With optB88-vdW//r²SCAN+rVV10, we obtain for the reaction Si-H* + PH3 → Si-PH2* + H2 on H–Si(110) (every top-layer Si singly H-terminated) (1.25 nm² supercell) (remark: r2SCAN+rVV10 missed its lab check on barriers) an activation barrier (from the adsorbed state) of 2.21 eV and a transition-state energy (relative to the separated reactants) of 2.00 eV. Calculations on the etch step (*NH)3SiF + H2O(g) → (*NH)2SiF(OH) + *NH2 (H2O breaking the Si-N back bond; NH in place of three of the site's O neighbours) on hydroxylated (101) surface of α-cristobalite SiO2 with 4.9 single silanol groups nm⁻² (1.63 nm² surface cell) with rev-vdW-DF2//r²SCAN+rVV10 (remark: r2SCAN+rVV10 missed its lab check on barriers) yield an activation barrier (from the adsorbed state) of 1.44 eV, a transition-state energy (relative to the separated reactants) of 0.77 eV and a reverse barrier of 0.71 eV.